Simulation summary

[DFT (r2SCAN)] LaPtGa (Pnma): La-projected mean phonon frequency = 101 cm^-1, Pt-projected mean phonon frequency = 78 cm^-1, Ga-projected mean phonon frequency = 142 cm^-1
[DFT (r2SCAN)] CdSeO3 (Pnma): Cd-projected mean phonon frequency = 118 cm^-1, Se-projected mean phonon frequency = 256 cm^-1, O-projected mean phonon frequency = 416 cm^-1
[DFT (r2SCAN)] ZnMnS2 (P3m1): Zn-projected mean phonon frequency = 144 cm^-1, Mn-projected mean phonon frequency = 167 cm^-1, S-projected mean phonon frequency = 259 cm^-1
[DFT (r2SCAN)] BaYAgS3 (Cmcm): Ag-projected mean phonon frequency = 93 cm^-1, Ba-projected mean phonon frequency = 78 cm^-1, Y-projected mean phonon frequency = 137 cm^-1, S-projected mean phonon frequency = 218 cm^-1
[DFT (r2SCAN)] IrSiY (Pnma, No. 62): Y-projected mean phonon frequency = 160 cm^-1, Ir-projected mean phonon frequency = 109 cm^-1, Si-projected mean phonon frequency = 303 cm^-1
[DFT (r2SCAN)] Mo5B2P (I4/mcm): Mo-projected mean phonon frequency = 181 cm^-1, B-projected mean phonon frequency = 529 cm^-1, P-projected mean phonon frequency = 315 cm^-1
[DFT (r2SCAN)] rhombohedral LaAlO3 (R-3c): La-projected mean phonon frequency = 137 cm^-1, Al-projected mean phonon frequency = 429 cm^-1, O-projected mean phonon frequency = 435 cm^-1
[r2SCAN+rVV10] Bi2Ge3Se6 (R3m): average phonon frequency = 112 cm^-1, Debye temp. (from avg. phonon frequency) = 216 K, width of the largest phonon bandgap = 0 cm^-1, zero-point energy (ZPE) = 20.9 meV atom⁻¹, constant-volume specific heat (Cv, 298 K) = 0.240 J/(g K)
[DFT (r2SCAN)] GdO₉Ta₃ (C2/m, No. 12): Gd-projected mean phonon frequency = 124 cm^-1, Ta-projected mean phonon frequency = 182 cm^-1, O-projected mean phonon frequency = 459 cm^-1
[DFT (r2SCAN)] ScNiGa2 (Cmcm): Sc-projected mean phonon frequency = 195 cm^-1, Ni-projected mean phonon frequency = 188 cm^-1, Ga-projected mean phonon frequency = 165 cm^-1
[DFT (r2SCAN)] Gd₃O₇Sb (Cmcm, No. 63): Gd-projected mean phonon frequency = 132 cm^-1, Sb-projected mean phonon frequency = 247 cm^-1, O-projected mean phonon frequency = 417 cm^-1
[DFT (r2SCAN)] MgCoGe (P4/nmm): Mg-projected mean phonon frequency = 228 cm^-1, Co-projected mean phonon frequency = 211 cm^-1, Ge-projected mean phonon frequency = 182 cm^-1
[r2SCAN+U] Cs₂F₆FeK double perovskite: Cs-projected mean phonon frequency = 62 cm^-1, K-projected mean phonon frequency = 158 cm^-1, Fe-projected mean phonon frequency = 280 cm^-1, F-projected mean phonon frequency = 241 cm^-1
[DFT (r2SCAN)] CuGeMn₂S₄ (I4̄2m, No. 121): average phonon frequency = 186 cm^-1, Debye temp. (from avg. phonon frequency) = 356 K, width of the largest phonon bandgap = 27 cm^-1, zero-point energy (ZPE) = 34.5 meV atom⁻¹, constant-volume specific heat (Cv, 298 K) = 0.492 J/(g K)
[DFT (r2SCAN)] ClNa: Na-projected mean phonon frequency = 158 cm^-1, Cl-projected mean phonon frequency = 140 cm^-1
[DFT (r2SCAN)] HfTi3C4 (Pm-3m): Hf-projected mean phonon frequency = 182 cm^-1, Ti-projected mean phonon frequency = 287 cm^-1, C-projected mean phonon frequency = 573 cm^-1
[r2SCAN+U] NiTaO4 (I41md): Ni-projected mean phonon frequency = 277 cm^-1, Ta-projected mean phonon frequency = 154 cm^-1, O-projected mean phonon frequency = 446 cm^-1
[DFT (r2SCAN)] Ba3Er4O9 (R32): Ba-projected mean phonon frequency = 92 cm^-1, Er-projected mean phonon frequency = 150 cm^-1, O-projected mean phonon frequency = 353 cm^-1
[DFT (r2SCAN)] O₄SiSr₂ (Fddd, No. 70): Sr-projected mean phonon frequency = 144 cm^-1, Si-projected mean phonon frequency = 574 cm^-1, O-projected mean phonon frequency = 444 cm^-1
[r2SCAN+rVV10] cubic AgCl₆Cs₂Sb: Cs-projected mean phonon frequency = 45 cm^-1, Ag-projected mean phonon frequency = 84 cm^-1, Sb-projected mean phonon frequency = 123 cm^-1, Cl-projected mean phonon frequency = 122 cm^-1
[r2SCAN+U] Ruddlesden-Popper Fe₂O₆Sr₃: Sr-projected mean phonon frequency = 141 cm^-1, Fe-projected mean phonon frequency = 272 cm^-1, O-projected mean phonon frequency = 368 cm^-1
[r2SCAN+U] MnO₆Si₂Zn (C2/c, No. 15): Zn-projected mean phonon frequency = 189 cm^-1, Mn-projected mean phonon frequency = 191 cm^-1, Si-projected mean phonon frequency = 588 cm^-1, O-projected mean phonon frequency = 506 cm^-1
[DFT (r2SCAN)] AuO₈RbSe₂ (C2/m, No. 12): Rb-projected mean phonon frequency = 69 cm^-1, Au-projected mean phonon frequency = 146 cm^-1, Se-projected mean phonon frequency = 322 cm^-1, O-projected mean phonon frequency = 446 cm^-1
[DFT (r2SCAN)] beta-Hf₂O₉P₂: Hf-projected mean phonon frequency = 168 cm^-1, P-projected mean phonon frequency = 665 cm^-1, O-projected mean phonon frequency = 509 cm^-1
[DFT (r2SCAN)] GaReSi (P4/nmm, No. 129): Re-projected mean phonon frequency = 164 cm^-1, Ga-projected mean phonon frequency = 185 cm^-1, Si-projected mean phonon frequency = 355 cm^-1
[DFT (r2SCAN)] BaCr2As2 (I4/mmm): Ba-projected mean phonon frequency = 79 cm^-1, Cr-projected mean phonon frequency = 185 cm^-1, As-projected mean phonon frequency = 151 cm^-1
[DFT (r2SCAN)] C₁₈Mn₁₃Y₁₀ (I4̄3m, No. 217): Y-projected mean phonon frequency = 176 cm^-1, Mn-projected mean phonon frequency = 258 cm^-1, C-projected mean phonon frequency = 546 cm^-1
[DFT (r2SCAN)] BaGa2Ge2O8 (P21/c): Ba-projected mean phonon frequency = 94 cm^-1, Ga-projected mean phonon frequency = 254 cm^-1, Ge-projected mean phonon frequency = 302 cm^-1, O-projected mean phonon frequency = 467 cm^-1
[r2SCAN+rVV10] orthorhombic GeSe: Ge-projected mean phonon frequency = 132 cm^-1, Se-projected mean phonon frequency = 136 cm^-1
[r2SCAN+U] Ca₂Mn₃O₈ (C2/m, No. 12): Ca-projected mean phonon frequency = 237 cm^-1, Mn-projected mean phonon frequency = 341 cm^-1, O-projected mean phonon frequency = 466 cm^-1
[DFT (r2SCAN)] Ba₂Cu₃O₅ (Immm, No. 71): average phonon frequency = 244 cm^-1, Debye temp. (from avg. phonon frequency) = 468 K, width of the largest phonon bandgap = 0 cm^-1, zero-point energy (ZPE) = 45.4 meV atom⁻¹, constant-volume specific heat (Cv, 298 K) = 0.399 J/(g K)
[DFT (r2SCAN)] wurtsalt N₂ZnZr: Zn-projected mean phonon frequency = 163 cm^-1, Zr-projected mean phonon frequency = 202 cm^-1, N-projected mean phonon frequency = 497 cm^-1